SiTe2(0001) [P-3m1] deposited on ZnO(0001)A [P63mc] was studied in r2SCAN+rVV10, where its shortest interatomic distance across the interface equals 1.97 Å and its interface dipole (ID) equals 0.0256 eV.

Ag(110) [Fm-3m] deposited on MgAl2O4(110) [Fd-3m] was studied in r2SCAN+rVV10, where its shortest interatomic distance across the interface equals 2.28 Å and its interface dipole (ID) equals 0.367 eV.

Within r2SCAN+rVV10, Pbcn FeAl3Si2(001) on Pm-3m BaSnO3(100) is found to have a shortest interatomic distance across the interface of 1.80 Å and an interface dipole (ID) of 1.32 eV.

Co2FeAl(100) [Fm-3m] deposited on SnF4(001) [I4/mmm] was studied in r2SCAN+rVV10, where its shortest interatomic distance across the interface equals 1.79 Å and its interface dipole (ID) equals -3.00 eV.

Within r2SCAN+rVV10, Pm-3n W(110) on F-43m BN(110) is found to have a shortest interatomic distance across the interface of 2.08 Å and an interface dipole (ID) of -0.477 eV.

NiSb2(110) [Pnnm] deposited on MoO3(100) [Pnma] was studied in r2SCAN+rVV10, where its shortest interatomic distance across the interface equals 1.95 Å and its interface dipole (ID) equals -1.87 eV.

ScPd3(100) [Pm-3m] deposited on CaZrO3(010) [Pnma] was studied in r2SCAN+rVV10, where its shortest interatomic distance across the interface equals 2.04 Å and its interface dipole (ID) equals 0.944 eV.

Within r2SCAN+rVV10, HfN(100) [Fm-3m] deposited on Pd2Si(10-10) [P-62m] is found to have a shortest interatomic distance across the interface of 2.24 Å and a contact potential difference of -2.49 eV.

Au(111) [Fm-3m] deposited on NdRhO3(100) [Pnma] was studied in r2SCAN+rVV10, where its shortest interatomic distance across the interface equals 2.18 Å and its interface dipole (ID) equals 0.640 eV.

I-4 ZnGa2Se4(100) on P41212 SiO2(001) was studied in r2SCAN+rVV10, where its shortest interatomic distance across the interface equals 1.86 Å.

Within r2SCAN+rVV10, Pt(110) [Fm-3m] deposited on Pr2O2Te(103) [I4/mmm] is found to have a shortest interatomic distance across the interface of 2.07 Å and an interface dipole (ID) of 1.75 eV.

Al(110) [Fm-3m] deposited on Cs2PtC2(10-10) [P-3m1] was studied in r2SCAN+rVV10, where its shortest interatomic distance across the interface equals 3.90 Å and its interface dipole (ID) equals 2.40 eV.

Ag(100) [Fm-3m] deposited on SrS(100) [Fm-3m] was studied in r2SCAN+rVV10, where its shortest interatomic distance across the interface equals 2.79 Å and its interface dipole (ID) equals 1.54 eV.

LiPb(01-12) [R-3m] deposited on Cs2PtC2(11-20) [P-3m1] was studied in r2SCAN+rVV10, where its shortest interatomic distance across the interface equals 2.16 Å and its interface dipole (ID) equals 1.86 eV.

Within r2SCAN+rVV10, Bi(01-12) [R-3m] deposited on Ta2O5(100) [C2/c] is found to have a shortest interatomic distance across the interface of 2.98 Å and an interface dipole (ID) of -0.459 eV.

R-3c Ni3C(01-12) on P42/mnm TiO2(100) was studied in r2SCAN+rVV10, where its shortest interatomic distance across the interface equals 1.84 Å and its interface dipole (ID) equals -0.859 eV.